First-principles data

Within r²SCAN, CaRhSi (calcium rhodium silicide) (P21/c, monoclinic) is found to have a zz component of the Si electric-field-gradient tensor in its principal axis system of -3.71 ×10²¹ V/m² and an asymmetry parameter of the electric field gradient at Si of 0.80. Y5Rh15B4 (yttrium rhodium boride) (P4/mmm, tetragonal) was studied in r²SCAN, where its orbital-resolved DOS at EF for Y 4d (eV⁻¹ per Y atom) equals 0.21, its orbital-resolved DOS at EF for Rh 4d (eV⁻¹ per Rh atom) equals 0.97 and its orbital-resolved DOS at EF for B 2p (eV⁻¹ per B atom) equals 0.098. Within r2SCAN+U+rVV10, PbMgMnCl6 (P-31c) is found to have a theoretical minimum vertical gap between the valence and conduction bands of 4.06 eV and a theoretical Eg^SOC of 3.12 eV. intermetallic CaTiRh (P4/nmm, tetragonal) was studied in r²SCAN, where its real permittivity ε′ at 633 nm equals -1.0 and its dielectric loss factor ε″ at 633 nm wavelength equals 11. C4H10CaN8O6 (P-1, triclinic) was studied in r2SCAN+rVV10, where its B/G equals 2.59, its compressional wave velocity equals 5.03 km/s, its transverse wave speed cT equals 2.54 km/s, its average sound velocity equals 2.85 km/s, its Debye temperature equals 408 K and its theoretical minimum κL equals 1.3 W/(m K). FrBi2F7 (francium bismuth fluoride) (Cmmm, orthorhombic) was studied in r2SCAN shifted to the HSE06 gap+SOC, where its refractive index along the a axis at 589 nm equals 1.73, its refractive index nb at 589 nm equals 1.76 and its nc(589 nm) equals 1.82. Ga1 S2 Te1 Y4 (P2/m, monoclinic) was studied in r²SCAN, where its mean interband ε″ (800–2500 nm) equals 18. intermetallic CrRhPt2 (I4/mmm, tetragonal) was studied in r²SCAN, where its size of the spin moment per chromium atom with spin-orbit interaction included equals 2.97 μB and its size of the spin moment per rhodium atom with spin-orbit interaction included equals 0.28 μB. Within r²SCAN, indium(III) fluoride (Im-3, cubic) is found to have a r2SCAN gap without SOC of 5.12 eV. As measured, InF3 (R-3c) has a band gap of 8.2 eV. Within r²SCAN, the 99Ru Mössbauer spectrum of RuPd4Pt15 (P4/mmm) is found to have a Ru Mössbauer isomer shift with respect to ruthenium metal of -0.39 mm/s, an e²qQ for Ru of 0.10 mm/s, a zz component of the Ru electric-field-gradient tensor in its principal axis system of 1.30 ×10²¹ V/m² and an asymmetry parameter of the electric field gradient at Ru of 0.00. intermetallic YSc2Zn6 (P6/mmm, hexagonal) was studied in r²SCAN, where its bulk modulus K equals 81 GPa. Within r2SCAN+rVV10, CsTiSe3 (cesium titanium selenide) (P-1, triclinic) is found to have a ⟨V_Bader⟩(Cs) of 37.5 Å^3, a ⟨V_Bader⟩(Ti) of 10.5 Å^3 and a ⟨V_Bader⟩(Se) of 35.3 Å^3. Within r²SCAN, intermetallic Sc4NiRu3 (P4/mmm, tetragonal) is found to have a resistivity–mean free path product along the worst axis of 12.8 ×10⁻¹⁶ Ω m². intermetallic W5Mo7 (P2/m, monoclinic) was studied in r²SCAN, where its bulk modulus K equals 292 GPa. Within r2SCAN+rVV10, SrCaSe2 (strontium calcium selenide) (P63/mmc, hexagonal) is found to have a minimum Ca–Se interatomic distance of 2.97 Å and a minimum Sr–Se interatomic distance of 3.11 Å. Within r2SCAN+U, Bi1 Cu1 O8 P2 (P21/m, monoclinic) is found to have a size of the spin moment per copper atom with spin-orbit interaction included of 0.74 μB.